Computed values

- single Ti atom on freestanding pristine monolayer 1H-MoTe2: r2SCAN+rVV10 (remark: not checked against measurements; a trap on the path costs more to leave; assumes that the spin changes freely) penetration barrier through the sheet from the landing site 0.76 eV
- InP:Ge (F-43m, N_Ge = 7.3×10²⁰ cm⁻³, 3.7% of In sites), periodic array of neutral dopants, at the undoped r2SCAN+rVV10 lattice, no spin-orbit coupling: LAK on r2SCAN geometries (remark: not checked against measurements; its carriers are neither clearly free nor bound; the conduction band edge is ill-defined) doping-induced energy shift of the bottom level of the split CB edge manifold -0.453 eV, CB-edge spectral weight in the lowest split level 44 %, dopant-induced shift of the second-lowest CBM sublevel 0.209 eV, CB-edge spectral weight in the 2nd-lowest split level 55 %
- the reaction Al(N(CH3)2)Cl2* → Al(N(CH3)2)Cl* + Cl* on Al/Ni-terminated NiAl(110): harmonic transition-state theory on optB88-vdW//rev-vdW-DF2 (remark: the same calculation in rev-vdW-DF2 missed its lab check on barriers) log10 k_fwd (s⁻¹) at 200 °C 8.9, log10 k_fwd (s⁻¹) at 300 °C 9.7, log10 k_fwd (s⁻¹) at 400 °C 10.2, log10 of the reverse reaction rate per site in s⁻¹ at unit coverages and 300 °C 12.6, log₁₀ of the surface reaction probability per collision from the gas phase at 300 °C 0.0
- amorphous SiO2 with 4.1 OH per 100 Å² of surface, HfI4 adsorbed on a full inhibitor layer of bis(dimethylamino)dimethylsilane (bound by SiMe2(NMe2)2 + H* → SiC4H12N* + C2H7N; 2.1 per nm²), less one molecule per cell,, 1.45 nm² cell: r2SCAN+rVV10 (remark: not checked against measurements; one patch of a glass that a learned potential made; the reference layer relaxed to a lower form; the slab has a lower form) molecular adsorption energy (negative if bound) -0.82 eV
- 0.5 ML O(3-fold hollow)/Mo(110)-(2×1), reacted imidazole (split into C3H3N2 (on Mo) and H (on Mo)), coverage 0.89 per nm²: r2SCAN on r2SCAN+rVV10 geometries (remark: other products may be lower) adsorbate-modified work function 4.07 eV
- α-AlF3(01-12) at the pentacoordinated surface site, reaction Al* + 3 F* + 2 SiBr4(g) → Al vacancy + AlFBr2(g) + 2 SiFBr3(g) at a top Al atom (originally bonded to 5 F), 1.92 nm² cell: HSE06-D3(BJ)//r2SCAN+rVV10 (remark: r2SCAN+rVV10 missed its lab check on which materials etch) overall reaction energy, normalised to the number of atoms removed 4.69 eV
- Zr2Al2O7 glass, one He atom, at one cell's lowest site, centred 2.54 Å from the nearest atom of the undisturbed glass, closest contact He to O 2.57 Å, at rest: r2SCAN+rVV10 (remark: a learned potential made the glass) harmonic wavenumber ν̃ of the highest-frequency guest mode in a rigid glass matrix 330 cm⁻¹, harmonic vibrational frequency of the guest's 2nd highest mode with the glass atoms frozen 300 cm⁻¹, 3rd highest guest harmonic frequency in the frozen-host approximation 230 cm⁻¹
- β-Si3N4 in P63/m, Mn on Si's site, charge 0, spin 3/2, about Cs symmetry, nucleus: Mn with 4 N at 1.80 to 1.85 Å, part of the defect and with the most spin: PBEsol on HSE06 geometries (remark: not checked against measurements) manganese-55 quadrupolar coupling constant -83.0 MHz
- tetragonal (P42/nmc) HfO2 with Ba on 6.25% of the cation sites and Mo on 6.25% of the cation sites, stress-free, one quasi-random Hf28Ba2Mo2O64 cell: HSE06 hybrid DFT (remark: not checked against measurements; the tetragonal cell is distorted, and is tetragonal only on average) calculated band gap E_g (counting any defect levels) 3.72 eV
- amorphous InGaZnO4 with 6.9 OH per nm², surface O atom (bonded to H and Ga, and to Ga of the adsorbate; donating an H bond to O; 0.2 Å below the adsorbate-free surface's top heavy atom) beside intact adsorbed GaEt3, coverage 0.86 per nm²: r2SCAN+rVV10 (remark: one small patch, and a learned potential made the glass; the surface is metastable, as it has a lower form) bond length d(O-H) 0.98 Å, bond length d(O-Ga) 1.82 Å, distance from surface O to the bonded Ga atom of the adsorbate 2.07 Å, H···acceptor distance of the hydrogen bond donated to O 1.85 Å
- bare AlN(10-10), etch step *AlCl + HCl(g) → *AlCl-Cl + H (on 1 N) (HCl splitting its H-Cl bond; once the site has reacted with 1 HCl), 0.93 nm² cell: rev-vdW-DF2//r2SCAN+rVV10 (remark: not checked against measurements; other bonds change too; the product isn't quite the equation's) reaction energy from separated reactants to product -2.77 eV
- pseudomorphic Ag on Ta(100): r2SCAN+rVV10 biaxial misfit strain relative to the film's own fcc (100) plane (tensile positive) 14.3 %, biaxial strain ε vs. bcc (100) at equal volume per atom (tensile > 0) 1.8 %
- Sc-doped wurtzite GaN with Sc on 8.33% of cation sites, (0001) film at +3% biaxial strain, one quasi-random Ga44Sc4N48 cell, single domain: DFT-LDA (remark: not checked against measurements) elastic stiffness C11 295 GPa, elastic stiffness C12 100 GPa, elastic stiffness C13 97 GPa, elastic stiffness C33 294 GPa, elastic stiffness C44 95 GPa
- monoclinic (P21/c) HfO2 with La on 6.25% of the cation sites, Al on 6.25% of the cation sites and compensating vacancies on 3.12% of the O sites, stress-free, one quasi-random Hf28La2Al2O62 cell: r2SCAN+rVV10 average Born effective charge of La 4.22 e, average Born effective charge of Hf 5.07 e, average Born effective charge of Al 3.31 e, average Born effective charge of O -2.53 e
- the gas-phase reaction Rh(C5Me5)(chd) → Rh(C5Me5) + chd, chd: 1,3-cyclohexadiene: a collision-limit estimate on ωB97M-V//PBE0-D3(BJ) (remark: not checked against measurements; unsure, as CCSD(T) disagrees) upper-limit estimate of log10(k_∞ / s⁻¹) at T = 200 °C -15.4, upper-limit estimate of log10(k_∞ / s⁻¹) at T = 300 °C -9.1, upper-limit estimate of log10(k_∞ / s⁻¹) at T = 400 °C -4.7
- ninth transition state in the aqueous cleavage of the Si-N bond of Si(NH2)2F-NHSiH3 (a cluster model of silicon nitride) by F⁻, 6 further explicit waters, etchant at 1 mol/L, associative path; at this point: Si-N breaks: ωB97M-V/SMD//B3LYP-D4 Wiberg bond index (WBI) for the Si-N bond to the departing group 0.14, IAO net charge q(Si) of the central atom 1.84 e, charge of the departing N atom in the intrinsic atomic orbital basis -0.99 e
- iridium (Ir) in Fm-3m, freestanding 3.11 nm (111) film, 14 atomic layers, with 7.8 O atoms/nm² adsorbed in an ordered layer on the top face, 300 K, current along [10-1], by projection on atomic spheres: r2SCAN meta-GGA fraction of the ballistic conductance carried by layer 6 from the top 7.1 %, fraction of the ballistic conductance carried by layer 7 from the top 6.9 %, fraction of the ballistic conductance carried by layer 8 from the top 7.1 %, fraction of the ballistic conductance carried by layer 9 from the top 7.1 %, fraction of the ballistic conductance carried by layer 10 from the top 6.9 %, fraction of the ballistic conductance carried by layer 11 from the top 7.0 %
- isolated neutral F–Mo atom pair, lowest electronic state found, head-on collision, by centre-of-mass energy: scalar-relativistic MP2 (remark: not checked against measurements) apsis of the collision at 1000 eV 0.4551 Å
- gaseous FNO2⁻, doublet, much stretched, anion of: nitryl fluoride: ωB97X-D3(BJ) zero-point energy correction 0.291 eV
- CCHCHCHC on Ru(10-11): rev-vdW-DF2 Bader net charge Q_ads -1.09 e, change in work function due to adsorption of one adsorbate per 0.93 nm² -0.60 eV, top harmonic vibrational frequency of the adsorbed species 3059 cm⁻¹
- an intermediate of the gas-phase ligand exchange NbBr5 + Al(C2H5)3 → Nb(C2H5)Br4 + Al(C2H5)2Br, singlet, with both the old and the new bonds: ωB97M-V//ωB97X-D3(BJ) (remark: not checked against measurements) relative enthalpy at 298 K (vs. separated reactants) -75.1 kJ mol⁻¹
- a-In-Zn-O (cation ratio In:Zn = 1:3), O atom (neighbours Zn at 1.95 Å (which has 3 O), Zn at 1.98 Å (4 O), In at 2.09 Å (5 O), In at 2.13 Å (6 O); 2.78 Å from the defect) at an O vacancy (charge 0; the missing O was bonded to 2 In and 2 Zn; nearest metals Zn at 1.6 Å, In at 2.0 Å, Zn at 2.2 Å, In at 2.6 Å and Zn at 2.7 Å), 1 eV broadening, energy scale calibrated to ZnO's measured peak: LAK with a full core hole on r2SCAN geometries (remark: such values missed their lab check; a learned potential made the glass; it may ionize in a larger cell) O K-edge absorption onset at a cross section of 0.25 Mb 531.71 eV, center of gravity of the O K-edge absorption from 528 to 548 eV 538.75 eV, O K-edge XAS peak position (1st of 2 peaks) 535.4 eV, O K-edge absorption peak energy (2nd of 2 peaks) 537.9 eV
- gaseous RuMeF3, name: trifluoro(methyl)ruthenium: ωB97M-V//ωB97X-D3(BJ) (remark: a ground state's spin is unsure) energy change on structural relaxation of the anion after vertical electron attachment -0.90 eV
- CuAu-I ordered InGaAs2 in P-4m2, Ga-on-As antisite defect (Ga_As), In and Ga in alternate (001) planes (the real alloy is mostly random), charge 0, atom: In with 3 As at 2.61 to 2.74 Å and 1 Ga at 2.75 Å, 2.7 Å from the defect: r2SCAN meta-GGA ground-state partial charge on indium from Bader analysis 0.54 e, Bader charge difference Δq of In (defective minus pristine crystal) -0.17 e